Crystal; Symmetry; System; Method; Remark; Result
Zn2STe; R3m; -; r²SCAN; -; E_form -0.7 eV/atom
Al3CuMg3Ge2; P-62m; -; r2SCAN+SOC; -; density of states within about 0.4 eV of the Fermi energy 0.240 states/eV per atom
MoNb2Zr; P4/mmm; (110) surface, 4.6-Å-thick slab; r²SCAN; -; γ_surf 2.1 J/m^2
Al3V12Ge; Pmmm; neutral vanadium vacancy defect (site 3 of 5), supercell of 32 atoms; r²SCAN; -; density of states within about 0.4 eV of the Fermi energy 1.225 states/eV per atom
ordered Mg0.875Zn0.125Se0.125Te0.875; Pmm2; -; PBEsol; -; calculated E_g 1.7 eV
Pd4CaGe2; P42/mnm; (001) surface, 7.7-Å-thick slab; PBEsol; -; vacuum work function 4.1 eV
Zn4YCa; Immm; (100) surface, 6.6-Å-thick slab; r²SCAN; -; density of states within about 0.2 eV of the Fermi energy 0.754 states/eV per atom
WV4; R-3m; (10-11) surface, 10.6-Å-thick slab; optB86b-vdW; -; calculated E_g 0.0 eV
Al7Ni4Pt3; P4/mmm; gallium at the aluminum position (site 4 of 4), 14.3% Ga substitution; r2SCAN+rVV10; -; density of states within about 0.4 eV of the Fermi energy 0.397 states/eV per atom
Zn8Pd; I4/mmm; (100) surface, 8.1-Å-thick slab; LDA; doubtful: it includes the strain energy of another functional's geometry; γ_surf 1.7 J/m^2
Rh4ScMg; F-43m; -; BEEF-vdW; -; density of states within about 0.4 eV of the Fermi energy 0.919 states/eV per atom
L21 AlFeCo2; -; zinc at the iron position, on 1 of 8 sublattice sites; PBEsol; -; "density of states within about 0.4 eV of the Fermi energy 0.454 states/eV per atom; spin polarisation of the electronic states near the Fermi level 5.73 %; total spin magnetic moment of the cell 33.94 μB; highest spin magnetic moment among all atomic sites 2.742 μB"
Ni4Mn3Fe; I4/mmm; -; PBEsol; -; "density of states within about 0.4 eV of the Fermi energy 1.031 states/eV per atom; spin polarisation of the electronic states near the Fermi level -28.56 %; highest spin magnetic moment among all atomic sites 3.333 μB; magnetocrystalline anisotropy energy (positive for an easy axis) 0.010 meV/atom; E_MCA/V (easy axis positive) 0.136 MJ/m³; atomic orbital magnetic moment (most magnetic element) 0.010 μB"
CoIrSrB2; I-4m2; (100) surface, 5.6-Å-thick slab; BEEF-vdW; -; vacuum work function 4.2 eV
Ir3Mn; P63/mmc; -; PBEsol; not the ground state; "C13 190.5 GPa; C33 590.6 GPa; C44 123.5 GPa; highest spin magnetic moment among all atomic sites 1.922 μB; ν_VRH 0.279; aggregate compressional wave velocity V_P 5.240 km s⁻¹"
B2 InRh; -; niobium at the rhodium position, on 1 of 16 sublattice sites; GAM; -; energy of substitution 2.2 eV
Cu3YP2; P-3m1; -; r2SCAN+rVV10; -; density of states within about 0.2 eV of the Fermi energy 0.066 states/eV per atom
Tl2YNaCl6; R-3; -; PBEsol; -; incompressibility 17 GPa
VTeSe4; C2/m; -; rVV10; -; E_form -0.3 eV/atom
InPt2Y; P21/m; -; r²SCAN; -; "a 5.680 Å; b 4.334 Å; length of lattice vector c 6.985 Å; mass per unit volume 12.21 g cm⁻³; average nearest-neighbor distance ⟨d_NN⟩ 2.821 Å; interaxial angle β in the conventional cell 110.0 degrees"
wurtzite zinc monosulfide; -; silver at the zinc position, on 1 of 18 sublattice sites; HSE06; doubtful; total spin magnetic moment of the cell 1 μB
δ′-dititanium nitride; I41/amd; indium at the titanium position, on 1 of 20 sublattice sites; r²SCAN; -; energy of substitution 3.5 eV
BeLa3LuS7; P63; Sb substituting for S (site 1 of 3), 1 in 14; PBEsol; -; "total spin magnetic moment of the cell 0.944 μB; highest spin magnetic moment among all atomic sites 0.227 μB"
ordered In0.5Ga0.5As; R-3m; (11-20) surface, 5.8-Å-thick slab; HSE06; -; density of states within about 0.2 eV of the Fermi energy 0.285 states/eV per atom